DFT results

rigid-ion Morse (force field) gives Ca2MgZn3O6 (R3) (-2% biaxial strain in the (0001) plane) a total energy per atom referenced to zero strain of 3.904 meV per atom and an avg. in-plane stress (+ = tension) of -2.380 GPa.
DFT-PBEsol gives monoclinic ScInSi2O7 (C2) (under biaxial strain of +2% in the (010) plane) a total energy per atom referenced to zero strain of 7.031 meV per atom and an avg. in-plane stress (+ = tension) of 4.985 GPa.
DFT-PBE predicts that orthorhombic ordered NbAs0.5P0.5 (Imm2) (+2% (001) biaxial strain, out-of-plane dimension fixed) has a total energy per atom referenced to zero strain of 17.54 meV per atom and an avg. in-plane stress (+ = tension) of 7.969 GPa.
MACE-MPA-0 (machine-learned potential) gives trigonal CsSbP2O8 (P-3) (uniaxial strain ∥ [0001]: -1.6%) a total energy per atom referenced to zero strain of 0.566 meV per atom and a uniaxial normal stress (compression negative) of -0.693 GPa.
PET-OMat-S+D3(BJ) (machine-learned potential) gives tetragonal ZrGeTe (P4/nmm) (uniaxial [001] strain of +2.4%, laterally clamped) a total energy per atom referenced to zero strain of 5.372 meV per atom and a uniaxial normal stress (compression negative) of 3.111 GPa.
r²SCAN+rVV10 predicts that tausonite (strontium titanium oxide) (uniaxial strain ∥ [110]: +0.8%) has a total energy per atom referenced to zero strain of 0.648 meV per atom and a uniaxial normal stress (compression negative) of 2.418 GPa.
DFT-PBE predicts that rhombohedral In7P5As2 (R3m) (under biaxial strain of +1.5% in the (0001) plane) has a total energy per atom referenced to zero strain of 4.417 meV per atom and an avg. in-plane stress (+ = tension) of 1.706 GPa.
GFN1-xTB (tight binding) predicts that hexagonal gallium(III) nitride (uniaxial strain ∥ [1-100]: +1%) has a total energy per atom referenced to zero strain of 0.596 meV per atom and a uniaxial normal stress (compression negative) of 1.463 GPa.
DFT-PBEsol gives monoclinic CdCu3O4 (Pm) (under biaxial strain of +3.6% in the (001) plane) (remark: doubtful) a total energy per atom referenced to zero strain of 11.40 meV per atom.
MEAM (force field) gives hcp Ir (P63/mmc) (-3% biaxial strain in the (0001) plane) a total energy per atom referenced to zero strain of 76.47 meV per atom and an avg. in-plane stress (+ = tension) of -31.22 GPa.
r²SCAN+D3(BJ) gives monoclinic SnPtSe4 (P2/m) (under biaxial strain of +1% in the (100) plane) a total energy per atom referenced to zero strain of 2.142 meV per atom and an avg. in-plane stress (+ = tension) of 1.450 GPa.
GFN1-xTB (tight binding) gives monoclinic ordered Ga0.5Al0.5P0.375As0.625 (Pm) (uniaxial strain ∥ [010]: -0.8%) a total energy per atom referenced to zero strain of 0.413 meV per atom and a uniaxial normal stress (compression negative) of -0.747 GPa.
DFT (LDA) gives trigonal RbAu3PI (P3m1) ([11-20]–[0001] shear strain: +3%) (remark: doubtful: it relaxed to a cell whose proportions differ from the given one's by over 8%) a total energy per atom referenced to zero strain of 1.173 meV per atom and a shear component of the stress tensor of 0.463 GPa.
rigid-ion Morse (force field) gives tetragonal ordered Ba0.5Sr0.5TiO3 (P4/mmm) (uniaxial strain ∥ [001]: +1.5%) a total energy per atom referenced to zero strain of 1.216 meV per atom and a uniaxial normal stress (compression negative) of 2.083 GPa.
DFT-PBEsol predicts that monoclinic ordered YSc0.5In0.5N2 (C2/m) (uniaxial strain ∥ [001]: +2.4%) has a total energy per atom referenced to zero strain of 5.944 meV per atom and a uniaxial normal stress (compression negative) of 5.972 GPa.
CHGNet 0.3.0 (machine-learned potential) predicts that orthorhombic Ti2VWSi8 (C222) (-3% (001) biaxial strain, out-of-plane dimension fixed) has a total energy per atom referenced to zero strain of 33.88 meV per atom and an avg. in-plane stress (+ = tension) of -14.95 GPa.
PBEsol+D3(BJ) gives orthorhombic ordered In0.5Ga0.5As0.5Sb0.5 (Pmm2) (under biaxial strain of +1.5% in the (001) plane) a total energy per atom referenced to zero strain of 2.842 meV per atom and an avg. in-plane stress (+ = tension) of 1.086 GPa.
PET-OMat-S (machine-learned potential) gives orthorhombic ordered BaHf0.25Zr0.25Ti0.5O3 (Amm2) (under biaxial strain of -1% in the (100) plane) a total energy per atom referenced to zero strain of 2.292 meV per atom and an avg. in-plane stress (+ = tension) of -2.671 GPa.
MACE-MPA-0 (machine-learned potential) gives rhombohedral ordered In0.75Ga0.25As (R3m) (under biaxial strain of -0.8% in the (0001) plane) a total energy per atom referenced to zero strain of 1.206 meV per atom and an avg. in-plane stress (+ = tension) of -0.860 GPa.
DFT (LDA) predicts that phoenicochroite (CrPb2O5) (uniaxial [100] strain of +1.6%, laterally clamped) has a total energy per atom referenced to zero strain of 1.268 meV per atom and a uniaxial normal stress (compression negative) of 1.597 GPa.
GFN1-xTB (tight binding) gives orthorhombic ordered GaAs0.8Sb0.2 (Imm2) (under biaxial strain of +1.5% in the (010) plane) a total energy per atom referenced to zero strain of 3.739 meV per atom and an avg. in-plane stress (+ = tension) of 1.569 GPa.
WC gives tetragonal ordered Ga0.5Al0.5N (P4/mmm) (under biaxial strain of -0.8% in the (001) plane) a total energy per atom referenced to zero strain of 1.673 meV per atom.
rigid-ion Morse (force field) predicts that rock-salt magnesia (uniaxial strain ∥ [111]: +3%) has a total energy per atom referenced to zero strain of 7.020 meV per atom and a uniaxial normal stress (compression negative) of 7.984 GPa.
DFT-r2SCAN gives orthorhombic tridymite (silicon dioxide) (C222_1) (uniaxial strain ∥ [010]: +1.5%) a total energy per atom referenced to zero strain of 0.711 meV per atom and a uniaxial normal stress (compression negative) of 1.048 GPa.
DFT-PBEsol predicts that rhombohedral NiFe (R-3m) (under biaxial strain of +1.5% in the (0001) plane) (remark: doubtful) has a total energy per atom referenced to zero strain of 6.024 meV per atom.
MACE-MPA-0 (machine-learned potential) gives rhombohedral InGaZnO4 (indium gallium zinc oxide) (R3m) (under biaxial strain of -1% in the (0001) plane) a total energy per atom referenced to zero strain of 1.885 meV per atom and an avg. in-plane stress (+ = tension) of -2.513 GPa.
r²SCAN+D3(BJ) gives cubic LiHgP (F-43m) (under biaxial strain of +3% in the (111) plane) a total energy per atom referenced to zero strain of 12.72 meV per atom and an avg. in-plane stress (+ = tension) of 3.493 GPa.
PET-OMat-S (machine-learned potential) gives rhombohedral NaY2FeO6 (R-3) (uniaxial strain ∥ [0001]: -1.5%) a total energy per atom referenced to zero strain of 1.122 meV per atom and a uniaxial normal stress (compression negative) of -1.977 GPa.
MACE-MPA-0 (machine-learned potential) predicts that tetragonal MnCoSn4 (I422) (under biaxial strain of +0.75% in the (110) plane) has a total energy per atom referenced to zero strain of 1.053 meV per atom and an avg. in-plane stress (+ = tension) of 1.135 GPa.
EAM (force field) predicts that monoclinic Co3Ni (P2/m) (uniaxial strain ∥ [001]: +1%) has a total energy per atom referenced to zero strain of 0.825 meV per atom and a uniaxial normal stress (compression negative) of 2.259 GPa.
PET-OMat-S (machine-learned potential) gives tetragonal LaYPt4Ga4 (P4mm) (under biaxial strain of -2% in the (001) plane) a total energy per atom referenced to zero strain of 3.944 meV per atom and an avg. in-plane stress (+ = tension) of -1.780 GPa.
DFT-PBEsol gives tetragonal Ga3AsSb2 (I-4m2) (uniaxial strain ∥ [001]: +1.2%) a total energy per atom referenced to zero strain of 0.691 meV per atom and a uniaxial normal stress (compression negative) of 0.770 GPa.